First-principles data

- Mg2K2RbF7 (space group I4/mmm, no. 139): r²SCAN ⟨V_Bader⟩(Rb) 20.6 Å3, ⟨V_Bader⟩(K) 18.8 Å3, ⟨V_Bader⟩(Mg) 4.5 Å3, ⟨V_Bader⟩(F) 14.7 Å3
- Pd12VTi3 (space group P4/mmm, no. 123): r²SCAN ⟨V_Bader⟩(Ti) 9.6 Å3, ⟨V_Bader⟩(V) 10.5 Å3, ⟨V_Bader⟩(Pd) 16.4 Å3
- AlNi7Sb2P2 (space group I4/mmm, no. 139): r²SCAN ⟨V_Bader⟩(Ni) 12.8 Å3, ⟨V_Bader⟩(Al) 5.3 Å3, ⟨V_Bader⟩(Sb) 21.7 Å3, ⟨V_Bader⟩(P) 17.4 Å3
- Pd2Y3Ge4 (space group C2/m, no. 12): r²SCAN ⟨V_Bader⟩(Y) 15.8 Å3, ⟨V_Bader⟩(Pd) 20.7 Å3, ⟨V_Bader⟩(Ge) 22.9 Å3
- Hf2SrS4 (space group Cmcm, no. 63): r²SCAN ⟨V_Bader⟩(Sr) 17.7 Å3, ⟨V_Bader⟩(Hf) 13.4 Å3, ⟨V_Bader⟩(S) 25.9 Å3
- Mo2Tm2C3 (space group C2/m, no. 12): r²SCAN ⟨V_Bader⟩(Tm) 14.4 Å3, ⟨V_Bader⟩(Mo) 16.1 Å3, ⟨V_Bader⟩(C) 13.1 Å3
- Ga7Cu5Sc (space group Imm2, no. 44): r²SCAN ⟨V_Bader⟩(Sc) 12.0 Å3, ⟨V_Bader⟩(Cu) 13.1 Å3, ⟨V_Bader⟩(Ga) 15.6 Å3
- C11H11ClN2O (space group P2_1, no. 4): r2SCAN+rVV10 ⟨V_Bader⟩(C) 9.7 Å3, ⟨V_Bader⟩(H) 5.6 Å3, ⟨V_Bader⟩(O) 16.6 Å3, ⟨V_Bader⟩(N) 13.6 Å3, ⟨V_Bader⟩(Cl) 30.2 Å3
- MoTaN (space group P4/nmm, no. 129): r²SCAN ⟨V_Bader⟩(Ta) 11.8 Å3, ⟨V_Bader⟩(Mo) 15.0 Å3, ⟨V_Bader⟩(N) 10.2 Å3
- CrHgKCl6 (space group P-31c, no. 163): r2SCAN+U+rVV10 ⟨V_Bader⟩(K) 21.4 Å3, ⟨V_Bader⟩(Hg) 20.1 Å3, ⟨V_Bader⟩(Cr) 9.1 Å3, ⟨V_Bader⟩(Cl) 31.5 Å3
- RhMn2N (space group R-3m, no. 166): r²SCAN ⟨V_Bader⟩(Mn) 9.4 Å3, ⟨V_Bader⟩(Rh) 17.6 Å3, ⟨V_Bader⟩(N) 9.9 Å3
- GaZn11Mg (space group C2/m, no. 12): r²SCAN ⟨V_Bader⟩(Mg) 7.2 Å3, ⟨V_Bader⟩(Zn) 15.8 Å3, ⟨V_Bader⟩(Ga) 17.1 Å3